Ti2CB (P-3m1) by r2SCAN -> E_f -0.72 eV atom⁻¹
Mg₃BeSeTe₃ (No. 8) by LDA (remark: doubtful: it includes the strain energy of another functional's geometry) -> E_f -0.75 eV atom⁻¹
ZrIrAl (P63/mmc) by HSE06 (remark: doubtful: it includes the strain energy of another functional's geometry) -> E_f -0.83 eV atom⁻¹
Sn₂Si₄GeC (No. 35) by MS2 (remark: doubtful: it includes the strain energy of another functional's geometry) -> E_f 0.37 eV atom⁻¹
Al₃IrTi₂ (No. 166) by TPSS (remark: doubtful: it includes the strain energy of another functional's geometry) -> E_f -0.61 eV atom⁻¹
InNa₃I₅Cl (No. 1) by r2SCAN+D3(BJ)-ATM -> E_f -1.40 eV atom⁻¹
ZnCuIrSr (No. 160) by HSE06 -> E_f -0.21 eV atom⁻¹
LiSeAsS (No. 6) by PBEsol -> E_f -0.62 eV atom⁻¹
SnCoSm₃ (No. 221) by PET-OMat-S (machine-learned potential) -> E_f -0.30 eV atom⁻¹
Bi₂TaHf₃P₂ (No. 156) by r2SCAN+SOC -> E_f -0.72 eV atom⁻¹
Ti3Zr (P-6m2) by LDA -> E_f 0.05 eV atom⁻¹
NiPtIrTa (No. 47) by r2SCAN+rVV10 -> E_f -0.59 eV atom⁻¹